Calculated properties

We ran r2SCAN meta-GGA on P trapped at a vacancy of O in ruthenium dioxide (RuO2) (space group P42/mnm) (P next to 3 O, host Ru displaced off the lattice sites) (remark: not checked against measurements; run without spin, though r2SCAN would give the crystal moments) and found that its binding energy Eb between the vacancy and the P interstitial (zero-point vibrations omitted, positive if binding is favourable) is 2.03 eV and its vacancy trapping energy of interstitial phosphorus with zero-point correction (positive when trapping is favorable) is 2.04 eV.